In2SnTe5 (space group P1) by PBEsol (remark: doubtful) -> static dielectric constant 26.9
Li3POSe3 (space group Cm) by PBEsol -> static dielectric constant 9.2
Y6MoO12 (space group R-3), +1.5% [11-20]/[1-100] shear strain by PBEsol -> static dielectric constant 27.5
zinc blende ZnSe (space group F-43m), uniaxially strained by +3% along [001], zero transverse strain by LDA (remark: doubtful) -> static dielectric constant 10.6; vs experiment: unstrained ZnSe (F-43m): static permittivity 9.1 (clamped)
La2Se2HF (space group P-6m2) by PBEsol -> static dielectric constant 16.3
Lu4Se5S (space group Pm) by PBEsol -> static dielectric constant 15.3
wurtzite gallium phosphide (space group P6_3mc), under 1 GPa pressure by PBEsol+D4 -> static dielectric constant 11.9; vs experiment: GaP (zincblende, F-43m) at ambient pressure: static permittivity 11.1 (298 K)
MgGe2O5 (space group Cmcm) by PBEsol -> static dielectric constant 12.4